{"compound": "Ca2CdSb2", "space_group": "Pnma", "system": "temperature: 900, bands: hse06, doping: 19", "method": "r2SCAN's bands fitted to HSE06's (with spin-orbit coupling)", "E_g used (HSE06+SOC, < 0 for band overlap) [eV]": 0.43}
{"compound": "Ba2ZnSb2", "space_group": "Ibam", "system": "temperature: 600, bands: hse06, doping: 19", "method": "r2SCAN's bands fitted to HSE06's (with spin-orbit coupling)", "E_g used (HSE06+SOC, < 0 for band overlap) [eV]": 0.59}
{"compound": "Mg4SiS6", "space_group": "Cc", "method": "r2SCAN's bands fitted to HSE06's (with spin-orbit coupling)", "E_g used (HSE06+SOC, < 0 for band overlap) [eV]": 3.81}
{"compound": "Na2PdO2", "space_group": "Immm", "system": "temperature: 600, bands: hse06, doping: 19", "method": "r2SCAN's bands fitted to HSE06's (with spin-orbit coupling)", "E_g used (HSE06+SOC, < 0 for band overlap) [eV]": 3.24}
{"compound": "MgGeP2 (magnesium germanium phosphide)", "space_group": "I-42d", "system": "temperature: 600, bands: hse06, doping: 19", "method": "r2SCAN's bands fitted to HSE06's (with spin-orbit coupling)", "E_g used (HSE06+SOC, < 0 for band overlap) [eV]": 2.10}
{"compound": "LaVO4", "space_group": "P21/c", "system": "temperature: 900, bands: hse06, doping: 19", "method": "r2SCAN's bands fitted to HSE06's (with spin-orbit coupling)", "E_g used (HSE06+SOC, < 0 for band overlap) [eV]": 5.15}
{"compound": "BaSr2AlO4F", "space_group": "I4/mcm", "system": "temperature: 600, bands: hse06, doping: 19", "method": "r2SCAN's bands fitted to HSE06's (with spin-orbit coupling)", "E_g used (HSE06+SOC, < 0 for band overlap) [eV]": 6.12}
{"compound": "Y2CSe", "space_group": "R-3m", "system": "temperature: 600, bands: hse06, doping: 19", "method": "r2SCAN's bands fitted to HSE06's (with spin-orbit coupling)", "E_g used (HSE06+SOC, < 0 for band overlap) [eV]": 0.29}